First-principles data

PET-OMat-S+D3(BJ) (machine-learned potential) run on cesium telluride (Cs₂Te) (Fm3̄m, No. 225) finished: formation energy = -1.0 eV per atom [experimental value: Cs2Te (Pnma): formation enthalpy -361.42 kJ/mol (solution calorimetry)]
SOGGA11 run on calcium indium arsenide (Ca₃In₂As₄) (C2/m, No. 12) finished: formation energy = -0.9 eV per atom
LDA run on barium thallium telluride (BaTl₂Te₄) (Cccm, No. 66) (remark: doubtful: it includes the strain energy of another functional's geometry) finished: formation energy = -0.5 eV per atom
PBEsol run on Y₃PdIn₂ intermetallic (P3̄m1, No. 164) finished: formation energy = -0.6 eV per atom
PET-OMat-S (machine-learned potential) run on silver zinc tin sulfide (Ag₂ZnSnS₄) (I4̄, No. 82) finished: formation energy = -0.4 eV per atom
PBEsol run on HfSi2GeS8 (Cmm2) finished: formation energy = -0.5 eV per atom
BEEF-vdW run on BaBi₂MnOTi (Pmmm, No. 47) (remark: doubtful: it includes the strain energy of another functional's geometry) finished: formation energy = -1.0 eV per atom
LDA run on C₅Nb₂Si₂Zr (R3m, No. 160) (remark: doubtful: it includes the strain energy of another functional's geometry) finished: formation energy = 0.1 eV per atom
PET-OMat-S (machine-learned potential) run on GeNiSi (F4̄3m, No. 216) finished: formation energy = -0.2 eV per atom
PBEsol run on AsGaS₃Se (P1, No. 1) finished: formation energy = -0.2 eV per atom
AM05 run on TiRuAuPt intermetallic (Pmmm, No. 47) finished: formation energy = -0.5 eV per atom
optPBE-vdW run on NbCr2C2N (Amm2) finished: formation energy = -0.4 eV per atom
r2SCAN run on Cu₂S₂Se₂SiZn (C2, No. 5) finished: formation energy = -0.6 eV per atom
r2SCAN-L run on Ga3AlSb4 (Amm2) finished: formation energy = -0.2 eV per atom
PBEsol run on Pd₄Ag₃Au intermetallic (R3̄m, No. 166) finished: formation energy = -0.1 eV per atom
SOGGA run on BrCl₄Cs₂IS (I4mm, No. 107) (remark: doubtful: it includes the strain energy of another functional's geometry) finished: formation energy = -1.0 eV per atom
PBEsol run on Ca₄Ir₃RhAg₂ intermetallic (Cm, No. 8) finished: formation energy = -0.2 eV per atom
PBEsol run on barium calcium oxide (Ba₇CaO₈) (P6̄m2, No. 187) finished: formation energy = -2.6 eV per atom
r2SCAN+SOC run on Sc₂HgIn intermetallic (Fm3̄m, No. 225) finished: formation energy = -0.6 eV per atom
PBEsol run on MnCoNiAl intermetallic (F4̄3m, No. 216) finished: formation energy = -0.4 eV per atom
PBEsol run on scandium titanium nitride (Sc₂TiN₂) (Immm, No. 71) finished: formation energy = -1.6 eV per atom
r2SCAN+D3(BJ)+SOC run on cesium sodium tungsten fluoride (Cs₂NaWF₆) (Fm3̄m, No. 225) finished: formation energy = -2.6 eV per atom
SCAN run on sodium silver tin selenide (NaAg₃SnSe₄) (P4̄3m, No. 215) finished: formation energy = -0.3 eV per atom
r2SCAN run on SnLa2TiO6 (P21/c) finished: formation energy = -3.0 eV per atom
r2SCAN-L run on VMoN2 (P312) finished: formation energy = -0.9 eV per atom
PBEsol run on scandium indium nitride (ScInN₂) (P3̄m1, No. 164) finished: formation energy = -1.0 eV per atom
LDA run on LaAuSn (F-43m) finished: formation energy = -0.9 eV per atom
BEEF-vdW run on TaNbNi₆ intermetallic (Cmmm, No. 65) finished: formation energy = -0.3 eV per atom
MACE-MPA-0 (machine-learned potential) run on Mg₄S₃Se₂Zn (Cm, No. 8) finished: formation energy = -1.2 eV per atom
r2SCAN run on inverse perovskite Ba₃OPb (Pm3̄m, No. 221) finished: formation energy = -1.6 eV per atom
PBEsol run on Ag₂In₂Se₅TeZn₂ (P1, No. 1) finished: formation energy = -0.4 eV per atom
r2SCAN run on NbMoSi (Ima2) finished: formation energy = -0.5 eV per atom